Simulation summary

formula	symmetry	method	remark	ΔE_f [eV atom⁻¹]
TaZr2	P6/mmm	DFT-HSE06	-	0.17
Li2Ga2Se3S	C2	DFT-PBEsol	-	-0.93
NbRuRhCu	Pmmm	SCAN	-	-0.27
tetragonal BN2Sb	P-4m2	PET-MAD-S 1.6 (machine-learned potential)	-	0.38
tetragonal Al4CuIr2Mo	P4mm	DFT-PBEsol	-	-0.52
rhombohedral LiLuS2	R-3m	DFT-HSE06	doubtful: it includes the strain energy of another functional's geometry	-2.01
rhombohedral GeSc2SiTe6	R3	MACE-MPA-0+D3(BJ) (machine-learned potential)	-	-0.66
triclinic Cs3La3S4Te2	P1	DFT-PBEsol	-	-1.72
rhombohedral LaNbO6Sr2	R-3	DFT (LDA)	doubtful: it includes the strain energy of another functional's geometry	-3.35
tetragonal Hg3SeSnTe3	P4/mmm	SCAN	doubtful: it includes the strain energy of another functional's geometry	-0.06
monoclinic AlGaN4Y2	C2/m	DFT (LDA)	doubtful: it includes the strain energy of another functional's geometry	-1.37
Zr5Hg	P4/mmm	DFT-HSE06	-	-0.07